Calculated properties

rhombohedral ordered Sc₀.₅In₀.₅N [R3̄m] | DFT-r2SCAN | wavenumber of the lowest-lying optical phonon at the Brillouin zone centre (negative if imaginary) 137.8 1/cm
tetragonal LaMg₇ [P4/mmm] | DFT-PBEsol | wavenumber of the lowest-lying optical phonon at the Brillouin zone centre (negative if imaginary) 71.90 1/cm